{"compound": "TiAl7", "space_group": "C2/m", "system": "neutral Ti interstitial, 32-atom cell, Al-rich", "method": "optB86b-vdW", "remark": "doubtful: it includes the strain energy of another functional's geometry", "E_form [eV]": 2.71}
{"compound": "RhPd₄Cu₅", "space_group": "P4/mmm", "system": "neutral Cu on the Pd site (site 1 of 2), 40-atom cell, from the pure elements", "method": "r2SCAN meta-GGA", "E_form [eV]": 0.14}
{"compound": "GeSe₂", "space_group": "I4̄2d", "system": "neutral Se vacancy, 30-atom cell, Ge-rich", "method": "PBEsol+D3(BJ)", "remark": "doubtful: it includes the strain energy of another functional's geometry", "E_form [eV]": 1.21}
{"compound": "V₂RhC", "space_group": "P6₃/mmc", "system": "neutral vanadium vacancy, 32-atom cell, from the pure elements", "method": "PET-OMAD-S (machine-learned potential)", "E_form [eV]": 3.94}
{"compound": "GeSiC", "space_group": "P3̄m1", "system": "neutral Si on the C site, 24-atom cell, from the pure elements", "method": "MACE-MPA-0 (machine-learned potential)", "E_form [eV]": -0.55}
{"compound": "HfTi2Te6", "system": "neutral Ti vacancy in a sheet, 36-atom cell, from the pure elements", "method": "PET-OMat-S (machine-learned potential)", "E_form [eV]": 3.56}
{"compound": "Sc₂ZrAl₆", "space_group": "P6/mmm", "system": "neutral Al on the Zr site, 54-atom cell, from the pure elements", "method": "HSE06 hybrid DFT", "remark": "doubtful: it includes the strain energy of another functional's geometry", "E_form [eV]": 1.70}
{"compound": "Ca2BiI", "space_group": "R-3m", "system": "neutral I vacancy, 28-atom cell, from the pure elements", "method": "HSE06 hybrid DFT", "remark": "doubtful: it includes the strain energy of another functional's geometry", "E_form [eV]": 3.67}